First-principles data

ferroelectric orthorhombic hafnium(IV) oxide, complex of a substitutional tantalum impurity at the hafnium site and a substitutional zirconium impurity at the hafnium site (Ta_Hf–Zr_Hf), charge 0, spin 1/2, about C1 symmetry, nucleus: Hf with 7 O at 2.04 to 2.25 Å, 3.52 Å from the atom with the most spin | DD-PBE0 on HSE06 geometries (remark: hardly checked against measurements for such a metal; the electron may be partly the host's own; the isotropic part lacks core polarization) | isotropic ¹⁷⁷Hf hyperfine coupling a: 10.4 MHz | axial ¹⁷⁷Hf hyperfine coupling b (A∥ = a + 2b): -0.30 MHz
hafnium zirconate (Pc), complex of a substitutional lanthanum impurity at the hafnium site and a missing oxygen atom (La_Hf–V_O), polar orthorhombic phase, Hf and Zr in alternate (001) planes, charge +2, spin 1/2, on the O site with 2 Hf and 1 Zr at a mean 2.11 Å, about C1 symmetry, nucleus: Hf with 7 O at 2.01 to 2.24 Å, 2.2 Å from the atom with the most spin | PBEsol on HSE06 geometries (remark: the defect's images may have set the spin's place; the isotropic part lacks core polarization) | isotropic ¹⁷⁷Hf hyperfine coupling a: -16.9 MHz | axial ¹⁷⁷Hf hyperfine coupling b (A∥ = a + 2b): -0.47 MHz